Simulation summary

r²SCAN run on MgAg2Zn2 (P4/mbm, No. 127) finished: resistivity–mean free path product along the worst axis = 17.2 ×10⁻¹⁶ Ω m²
r²SCAN run on Rh4Zn2GaGe (P4/mmm) finished: principal component of the electric field gradient at the rhodium site = 1.24 ×10²¹ V/m², Rh-site field-gradient asymmetry parameter = 0.82, principal component of the electric field gradient at the gallium site = -0.23 ×10²¹ V/m², Ga-site field-gradient asymmetry parameter = 0.00, Ga quadrupolar coupling constant C_Q (absolute value) = 0.953 MHz, highest Ga NQR frequency = 0.477 MHz